{"compound": "H3PO4-promoted Si–O hydrolysis in water of Si(CH3)2(OH)-OH (a cluster model of low-k organosilicate glass)", "system": "3 extra explicit H2O, [etchant] = 1 M, direct route, no adduct", "method": "ωB97M-V/C-PCM//B3LYP-D4", "remark": "this method missed its lab check", "free energy of the pre-reaction complex with respect to the isolated reactants at 25 °C [kJ/mol]": 3.7, "G_rel(TS) referenced to separated reactants, Si-O bond making, Si-O bond breaking plus H transfer, 25 °C [kJ/mol]": 86.3, "relative Gibbs energy of the post-reaction complex (25 °C, separated reactants as zero) [kJ/mol]": 11.1}
{"compound": "[TaO(HPO4)(OH)3(H2O)]²⁻ dissolved in water", "system": "distorted octahedral, singlet, ligand bound by 1 phosphoryl O, protonated at phosphoryl O; ligand, in any protonation state: phosphate", "method": "B3LYP-D4/C-PCM with no outer waters", "maximum harmonic vibrational wavenumber [1/cm]": 3828}